Computed values

When Y on Zr's site next to interstitial H in HfZrO4 (Pc) (net spin 1 μB at charge -1 and 0 μB at charge -2, in a metastable form at charge -2) is calculated with DFT-HSE06 (remark: one charge is never the lowest (negative U)), the (1-/2-) charge transition level above the VBM is 2.92 eV and the (1-/2-) charge transition level below the CBM is 2.70 eV. When the reaction N-H* + N-Sn(NMe2)3* → (N)2Sn(NMe2)2* + HNMe2 (later ligand exchange; following N-H* + Sn(NMe2)4 → N-Sn(NMe2)3* + HNMe2; the grafted Sn is bonded to one NH of the surface) on (0001) surface of β-Si3N4 covered with NH2 (6.0 nm⁻²) and NH (6.0 nm⁻²) (simulation box cross-sectional area: 1.50 nm2) is calculated with transition-state theory on HSE06-D3(BJ)//r2SCAN+rVV10 (remark: r2SCAN+rVV10 missed its lab check on barriers; may be largely strain), the barrier-crossing rate constant at 100 °C expressed as log10(k/s⁻¹) is -3.6, the barrier-crossing rate constant at 200 °C expressed as log10(k/s⁻¹) is -0.2, the barrier-crossing rate constant at 300 °C expressed as log10(k/s⁻¹) is 2.1 and the barrier-crossing rate constant at 400 °C expressed as log10(k/s⁻¹) is 3.6. When intact adsorbed HNMe2 on clean (10-10)-oriented GaN surface (surface coverage 1.01 nm⁻²) is calculated with r2SCAN on r2SCAN+rVV10 geometries, the change in vacuum level on adsorption (after minus before) is -1.03 eV. When a C atom (in C4H12NO3Si; bonded to 3 H and C; C-C 1.51 Å) of the adsorbed product of the step O-SiH2(NEt2)* + O3 → O-SiH2(NEtCHMe-OOOH)* (earlier: SiH2(NEt2)2 binds at O-H and loses NEt2 as HNEt2) on silanol-terminated SiO2 (α-cristobalite, (101) face) with 4.9 single ≡Si–OH sites per nm² (surface coverage 0.61 nm⁻²) is calculated with r2SCAN+rVV10 (remark: the product may have lower forms), the r(C-H) is 1.09 angstrom and the height relative to the topmost heavy atom of the surface before adsorption is 4.1 angstrom. We ran r2SCAN ΔSCF on r2SCAN+rVV10 geometries on an O atom (bonded to C, and to Mg of the surface; one of 2 alike) of intact adsorbed CoCp(CO)2 on clean (100)-oriented MgO surface (surface coverage 0.71 nm⁻²) (remark: its lab check passed, but had no case like this; less sure, as electrons probably drifted into a level that the hole pulls down) and found that its O 1s binding energy (referenced to the vacuum level of the adsorbate-free surface, calibrated to one measured line) is 538.70 eV, its ΔEB(O 1s) relative to the substrate line is 4.83 eV and its final-state (screening) contribution to the O 1s binding energy shift from the substrate line is 0.07 eV. We ran ωB97M-V//r2SCAN+rVV10 on the ligand transfer F* + AlH(CH3)2 → H* + AlF(CH3)2, which hands H to a top Al atom (originally bonded to 5 F) on α-AlF3(01-12) at its fivefold site (1.92 nm² cell) (remark: not checked against measurements) and found that its adsorption energy before reaction (negative if bound) is -2.44 eV, its net reaction energy including product desorption, relative to the separated reactants is 0.41 eV, its ΔE_rxn (separated reactants → adsorbed products, before desorption) is -2.03 eV and its E_des of the gaseous product is 2.44 eV. We ran DFT-r2SCAN on a Zn atom (bonded to 4 O; 3.55 Å from the defect) at interstitial H (charge -1; as H on metal; nearest metals Zn at 1.7 Å, In at 1.9 Å, Zn at 2.2 Å, Zn at 3.3 Å and In at 3.5 Å) in a-InGaZnO (In:Ga:Zn = 5:1:6) (remark: such values missed their lab check; a learned potential made the glass; usually not the lowest form at this charge) and found that its ⁶⁷Zn quadrupole coupling C_Q (eQV_zz/h) is -18.7 MHz and its η (EFG) is 0.34. When Si3Ge (P-4m2) with As on 0.521% of the Si sites (1.9×10²⁰ cm⁻³) (ordered alloy, periodic array of neutral dopants, site beside 2 Si and 2 Ge, at the undoped r2SCAN lattice, site symmetry mm2, no spin-orbit coupling) is calculated with LAK on r2SCAN geometries (remark: not checked against measurements; another form is close in energy, and other methods may prefer it), the ΔE_VBM (doped minus undoped, host cores aligned) is -0.010 eV, the retained spectral weight at the valence band maximum (VBM) is 99 %, the projection of the VBM state onto As is 0.2 %, the shift of the conduction band minimum on doping, referenced to the host atomic cores is -0.020 eV, the spectral weight PKm(k) of the conduction band edge state is 100 % and the projection of the CBM state onto As is 0.7 %. When the Sr_Hf-Sr_Hf complex in o-HfO2 (Pca21, No. 29) (charge 0, spin 1, about C1 symmetry, nucleus: Sr with 8 O at 2.32 to 3.02 Å, part of the defect, 2.32 Å from the atom with the most spin) is calculated with DD-PBE0 on HSE06 geometries (remark: the electron may be partly the host's own; the isotropic part lacks core polarization), the a_iso(⁸⁷Sr) is -11.2 MHz and the ⁸⁷Sr anisotropic hyperfine coupling b (A∥ = a + 2b) is -3.42 MHz. We ran DFT-r2SCAN on the point defect Os_Ga in CuAu-I ordered InGaAs2 (In and Ga in alternate (001) planes (the real alloy is mostly random), charge +1, atom: In with 4 As at 2.62 to 2.68 Å, 4.2 Å from the defect) and found that its ground-state partial charge on indium from Bader analysis is 0.69 e and its shift in the QTAIM atomic charge of In from its value in the defect-free crystal is -0.02 e. When Pd diffusing interstitially in cubic Co1 Si2 (Fm-3m, No. 225) is calculated with PBEsol on r2SCAN geometries (remark: not checked against measurements; a structure wasn't relaxed in its final electronic state), the migration energy for three-dimensional diffusion is 2.86 eV, the dissolution energy of Pd at the rate-limiting saddle point (reference: bulk palladium) is 2.63 eV, the true interstitial energy above the ground-state configuration on a host lattice site is 0.47 eV and the direct interstitial hopping barrier (no intermediate substitutional configuration) is 3.99 eV. When the Al_Si-Fe_i complex in Si (spin magnetic moments of 4 and 3 μB in charge states +1 and 0, respectively) is calculated with DFT-r2SCAN (remark: one charge would lose its carrier to a band; this method missed its lab check), the (1+/0) charge transition level above the VBM is -0.01 eV and the (1+/0) charge transition level below the CBM is 0.78 eV.